Computed values

tetragonal GaBiO₃ [P4mm]; DFT (r2SCAN); spontaneous polarisation 152 μC/cm²; switching barrier upper bound 184 meV/atom; polar well depth upper bound 184 meV/atom; ideal switching field upper bound 32.4 MV/cm; non-polar reference's energy above the crystal 184 meV/atom
SrHfSiO5 [C2/c]; DFT (r2SCAN); electron Frohlich coupling 4.12; electron polaron binding 215 meV; electron polaron mass 2.1 m_e; mean longitudinal polar phonon 49 meV
orthorhombic Pd₂Ca₂Ge [Fdd2]; DFT (r2SCAN); plasma energy 1.8 eV; root mean square Fermi speed 0.34 ×10⁶ m/s; states of both spins at Fermi level 0.23 per eV per atom; electron phonon coupling lambda 0.21; transport electron phonon coupling 0.23; phonon energy below which half of the transport coupling lies 11 meV
CaGeIrO6 [P-31c], at 600 K; DFT (r2SCAN); median speed (heat carriers along the worst direction) 1.8 km/s; median lifetime (heat carriers along the worst direction) 7.5 ps
4H-zinc monoselenide [P6₃mc]; r²SCAN+SOC; undoped Seebeck coefficient with scattering by density of states (900 K) -990 μV/K
rhombohedral SmCsS₂ [R-3m]; r²SCAN+rVV10; isochoric specific heat at 298 K 0.272 J/(g K)
Ca2BiAlO6 [P21/c], at 600 K; DFT (r2SCAN); frequency below which heat is carried in 100 nm grains (50%) 77 cm-1; frequency below which heat is carried in 100 nm grains (90%) 304 cm-1
YZn5 [P6/mmm]; DFT (r2SCAN); resistivity at 300 K (a) 19 μΩ cm; resistivity at 300 K (c) 12 μΩ cm
Ca2MgTeO6 [P21/c]; DFT (r2SCAN); energy above hull 0.0 meV/atom; cohesive energy 5.07 eV/atom; density 4.67 g/cm³; formation energy with spin-orbit coupling -2.543 eV/atom
monoclinic ScCuTe₂ [C2/m], at 300 kelvin; r²SCAN+rVV10; lattice thermal conductivity 2.3 W/(m K); isotopically pure lattice thermal conductivity 2.3 W/(m K); lattice thermal conductivity in 100 nm grains 1.6 W/(m K); lattice thermal diffusivity 1.4 mm²/s; isochoric heat capacity 1.60 MJ/(m³ K); heat capacity weighted anharmonic linewidth percent of frequency 2.8
tetragonal Zn₃CuPd₂ [P4/mmm]; DFT (r2SCAN); resistivity rise at 300 K 0.35 % per K; resistivity at 77 K 1.1 μΩ cm; resistivity of 8nm wire along best of three axes at 300 K 20 μΩ cm; current weighted mean free path at 300 K 19 nm; Drude lifetime at 300 K 16 fs; electronic thermal conductivity by Wiedemann Franz at 300 K 120 W/(m K)
alpha-Zn3(PO4)2 [C2/c], at 300 K; DFT (r2SCAN); lattice thermal conductivity within one 100 nm grain (a) 2.0 W/(m K); lattice thermal conductivity within one 100 nm grain (b) 2.1 W/(m K); lattice thermal conductivity within one 100 nm grain (c) 1.3 W/(m K)